DFT results

## Pt7FeNi8 (space group Fmmm)
revPBE results
remark: doubtful: it includes the strain energy of another functional's geometry
E_f: -0.12 eV per atom

## Mn4Fe2B (space group Fd-3m)
GGA-PBE results
E_f: 0.07 eV per atom

## ordered In0.5Ga0.5S0.5Te0.25Se0.25 (space group P31m)
PBEsol+D3(BJ) results
remark: doubtful: it includes the strain energy of another functional's geometry
E_f: -0.43 eV per atom

## In6AlSb2As5 (space group Cm)
TPSS results
remark: doubtful: it includes the strain energy of another functional's geometry
E_f: -0.18 eV per atom

## ordered Sc0.8In0.2N (space group R-3m)
PET-MAD-S 1.6 (machine-learned potential) results
E_f: -1.77 eV per atom

## ZnCdCu4O6 (space group Cm)
GGA-PBE results
E_f: -0.62 eV per atom

## AlB5P6 (space group P-6m2)
PET-OMAD-S+D3(BJ) (machine-learned potential) results
E_f: 0.41 eV per atom

## ZnTiO3 (space group C2/m)
MACE-MPA-0+D3(BJ) (machine-learned potential) results
E_f: -2.43 eV per atom
experiment: ZnTiO3 (R-3): formation enthalpy = -309.1 kcal/mol (298 K)

## rock-salt ZrN (space group Fm-3m)
GGA-PBE results
E_f: -1.99 eV per atom
experiment: formation enthalpy = -87 kcal/mol, or -1.89 eV/atom (298 K)

## Pb3Ge (space group C2/m)
GGA-PBE results
E_f: 0.11 eV per atom

## LaYTe6 (space group Amm2)
DFT-LDA results
E_f: -1.04 eV per atom

## TaCu (space group R-3m)
revPBE results
remark: doubtful: it includes the strain energy of another functional's geometry
E_f: 0.29 eV per atom